Within PBE, delta′-Al$_3$Li (under +6.75% shear between [001] and [110]) is found to have a softest optical mode frequency at q = 0 (negative if unstable) of 188.3 1/cm.
SnC5Si2 (Cm) was studied in GFN1-xTB (tight binding) (remark: doubtful: it relaxed to a cell whose proportions differ from the given one's by over 8%), where its softest optical mode frequency at q = 0 (negative if unstable) equals 148.4 1/cm.
cubic Rh-Cu-Al compound RhCuAl$_2$ (Fm$\bar{3}$m) was studied in PBE, where its softest optical mode frequency at q = 0 (negative if unstable) equals 129.7 1/cm.
Within LDA, tetragonal silver oxide AgO (P4$_2$/mmc) (under biaxial strain of +1.5% in the (001) plane, other dimensions fixed) is found to have a softest optical mode frequency at q = 0 (negative if unstable) of 122.9 1/cm.
HgZnSTe (P3m1) (at 6 GPa) was studied in PBEsol, where its softest optical mode frequency at q = 0 (negative if unstable) equals -39.03 1/cm.
tetragonal Zr$_2$CN (P4/mmm) was studied in PET-MAD-S 1.6 (machine-learned potential), where its softest optical mode frequency at q = 0 (negative if unstable) equals 188.5 1/cm.
Within PET-OMAD-S+D3(BJ) (machine-learned potential), tetragonal Ga$_3$As$_2$Bi (I$\bar{4}$m2) is found to have a softest optical mode frequency at q = 0 (negative if unstable) of 42.04 1/cm.
Within MACE-MPA-0 (machine-learned potential), hexagonal Mo-Mn-Zn-Al compound MoMnZnAl$_9$ (P$\bar{6}$m2) is found to have a softest optical mode frequency at q = 0 (negative if unstable) of -80.15 1/cm.
monoclinic iridium platinum nickel germanide Ir$_2$PtNiGe$_4$ (Pm) was studied in SevenNet-0 (machine-learned potential), where its softest optical mode frequency at q = 0 (negative if unstable) equals 44.99 1/cm.
A two-dimensional (2D) nanosheet of tin selenide SnSe$_2$ was studied in r²SCAN, where its softest optical mode frequency at q = 0 (negative if unstable) equals 112.1 1/cm.
orthorhombic hafnium vanadium oxide HfV$_3$O$_8$ (Cmmm) was studied in PET-OMat-S (machine-learned potential), where its softest optical mode frequency at q = 0 (negative if unstable) equals 82.09 1/cm.
Within PET-OMAD-S (machine-learned potential), Sn3TeSe3S2 (R3) is found to have a softest optical mode frequency at q = 0 (negative if unstable) of 58.75 1/cm.
Within PBEsol, a two-dimensional (2D) nanosheet of BO$_2$N (uniaxially strained in-plane by +0.5%, normal to a shortest lattice vector) is found to have a softest optical mode frequency at q = 0 (negative if unstable) of 204.4 1/cm.
Within MACE-MPA-0 (machine-learned potential), InGa3AlSbAs4 (Cm) is found to have a softest optical mode frequency at q = 0 (negative if unstable) of 48.47 1/cm.
TaWAs2 (Pmm2) (-3.6% biaxial strain in the (100) plane, other dimensions held) was studied in PET-OMat-S (machine-learned potential), where its softest optical mode frequency at q = 0 (negative if unstable) equals 77.87 1/cm.
hexagonal Mo-Ru compound MoRu (P$\bar{6}$m2) was studied in PBE, where its softest optical mode frequency at q = 0 (negative if unstable) equals 131.7 1/cm.